Simulation summary

compound; symmetry; system; functional; remark; migration energy along [010] [eV]; upper limit on the migration energy for diffusion in all three dimensions [eV]
orthorhombic IrSi; Pnma, #62; Si vacancy hopping, host-atom diffusion, axes chosen so that c > a > b; RPBE on r2SCAN geometries; "not checked against measurements; activation energies built on it missed their lab check"; 1.07; 1.37